crystal; symmetry; system; functional; remark; result
C16H10CdN4S4; C2; -; DFT (LDA); doubtful; directional harmonic mean hole mass ⟨1/mh*⟩⁻¹ 3.932 m_e
KCO2H; Cmcm; +1% biaxial strain in the (100) plane; AM05; -; directional harmonic mean hole mass ⟨1/mh*⟩⁻¹ 2.635 m_e
YCuTe2; C2/m; -; DFT-r2SCAN; -; "directional harmonic mean hole mass ⟨1/mh*⟩⁻¹ 0.320 m_e; Voigt–Reuss–Hill shear modulus 20.93 GPa; modulus of elasticity (Hill average) 54.14 GPa; Poisson's ratio (Hill) 0.294; longitudinal wave velocity of the polycrystalline aggregate 3.437 km s⁻¹"
Ga4Al3SbAs6; R3m; -; DFT-r2SCAN; doubtful: the gap is so narrow that the bands may be inverted; directional harmonic mean hole mass ⟨1/mh*⟩⁻¹ 0.230 m_e
C3H8ClNO4; P21/c; at 3 GPa; SCAN+rVV10; doubtful; directional harmonic mean hole mass ⟨1/mh*⟩⁻¹ 3.397 m_e
C4H6; C2/m; -; rVV10; doubtful; directional harmonic mean hole mass ⟨1/mh*⟩⁻¹ 1.289 m_e
Mg2SrUO6; R-3; -; DFT-PBEsol; doubtful; directional harmonic mean hole mass ⟨1/mh*⟩⁻¹ 3.038 m_e
Be2ZnCd5S8; C2; -; SG4; -; directional harmonic mean hole mass ⟨1/mh*⟩⁻¹ 0.438 m_e
fluorite calcium difluoride; -; -; TASK; -; directional harmonic mean hole mass ⟨1/mh*⟩⁻¹ 2.135 m_e
In4B3P7; Imm2; -; r2SCAN+rVV10; -; directional harmonic mean hole mass ⟨1/mh*⟩⁻¹ 0.206 m_e
Mg2MnCdSeTe3; Pm; on the lattice of Mg2CdHgSeTe3; EV93; -; "directional harmonic mean hole mass ⟨1/mh*⟩⁻¹ 0.516 m_e; largest local magnetic moment (spin contribution) 4.347 μB"
La2ScInO6; C2/m; -; DFT-r2SCAN; doubtful; directional harmonic mean hole mass ⟨1/mh*⟩⁻¹ 1.364 m_e
YZrSbO6; P-31m; -; DFT (LDA); doubtful; directional harmonic mean hole mass ⟨1/mh*⟩⁻¹ 2.287 m_e
delafossite ScCuO2; R-3m; +1.5% biaxial strain in the (11-20) plane; DFT-HSE06; doubtful; directional harmonic mean hole mass ⟨1/mh*⟩⁻¹ 3.262 m_e
Cs2NaSbO4; I-4; -; DFT-r2SCAN; doubtful; directional harmonic mean hole mass ⟨1/mh*⟩⁻¹ 3.317 m_e
cubic monocalcium silicate perovskite; -; -1.5% biaxial strain in the (001) plane; DFT-HSE06; doubtful; directional harmonic mean hole mass ⟨1/mh*⟩⁻¹ 0.868 m_e
COTe; R3m; -1% uniaxial strain along [11-20]; r2SCAN+D3(BJ); doubtful; directional harmonic mean hole mass ⟨1/mh*⟩⁻¹ 1.489 m_e
KSrAs; P4/nmm; on the lattice of KSrSb; DFT-PBEsol; -; "directional harmonic mean hole mass ⟨1/mh*⟩⁻¹ 1.038 m_e; median optical transition energy 2.857 eV"
CsSrCO3F; P-6m2; -3% biaxial strain in the (11-20) plane; DFT (LDA); doubtful; directional harmonic mean hole mass ⟨1/mh*⟩⁻¹ 2.027 m_e
HfPtS4; P1; at 1.5 GPa; TASK; doubtful; directional harmonic mean hole mass ⟨1/mh*⟩⁻¹ 1.015 m_e
HfZrTiO6; P3m1; -; r2SCAN+rVV10; -; directional harmonic mean hole mass ⟨1/mh*⟩⁻¹ 0.709 m_e
Rn; Fm-3m; -; MGGAC; doubtful; directional harmonic mean hole mass ⟨1/mh*⟩⁻¹ 1.294 m_e
Na2ScAsSe2S2; P2/m; on the lattice of Na2ScSbSe2S2; DFT (LDA); -; directional harmonic mean hole mass ⟨1/mh*⟩⁻¹ 0.362 m_e
Zr3TiO8; P-43m; -; DFT-HSE06; doubtful; directional harmonic mean hole mass ⟨1/mh*⟩⁻¹ 2.302 m_e
BeAg2GeO4; I-4; -; DFT (LDA); -; directional harmonic mean hole mass ⟨1/mh*⟩⁻¹ 2.661 m_e
YClAt2; R3m; on the lattice of LaClAt2; TASK; -; directional harmonic mean hole mass ⟨1/mh*⟩⁻¹ 0.756 m_e
C10H18Br2N4S2Sn; P-1; +2.4% uniaxial strain along [010], other dimensions held; vdW-DF2; doubtful: the cells may differ in a second way, such as a distortion that only some of them made, so their differences needn't come from the stated change; directional harmonic mean hole mass ⟨1/mh*⟩⁻¹ 4.217 m_e
Cs2GeCl2At2; I4/mmm; on the lattice of Cs2SnCl2At2; DFT-r2SCAN; -; "directional harmonic mean hole mass ⟨1/mh*⟩⁻¹ 0.981 m_e; Voigt–Reuss–Hill shear modulus 5.08 GPa; modulus of elasticity (Hill average) 12.56 GPa; elastic stiffness c11 21.25 GPa; elastic stiffness c12 8.64 GPa"
C2H6Cd; P21/c; -; HSE06+D3; doubtful; directional harmonic mean hole mass ⟨1/mh*⟩⁻¹ 1.385 m_e
Cs2AuAs; Cmcm; -; DFT-PBEsol; -; "directional harmonic mean hole mass ⟨1/mh*⟩⁻¹ 0.826 m_e; Voigt–Reuss–Hill shear modulus 6.08 GPa; modulus of elasticity (Hill average) 16.36 GPa; Poisson's ratio (Hill) 0.346; longitudinal wave velocity of the polycrystalline aggregate 2.019 km s⁻¹"
InSbCl6; C2/m; -; DFT-PBEsol; -; directional harmonic mean hole mass ⟨1/mh*⟩⁻¹ 1.057 m_e
Mg4Sb2S; I4/mmm; -; DFT-r2SCAN; -; directional harmonic mean hole mass ⟨1/mh*⟩⁻¹ 0.324 m_e